Simulation summary

formula & space group & functional & result \\
\hline
LiMn$_{4}$GaSe$_{6}$ & P6$_{3}$ & HSE06 & magnetic moment 0.00 Bohr magnetons per atom \\
LiMgFeF$_{6}$ & Cmmm & r2SCAN+U & maximum on-site magnetic moment 4.07 μB; saturation magnetisation μ_0M_s 0.00 T; energy change from FM to the most stable non-FM ordering -5 meV per magnetic atom \\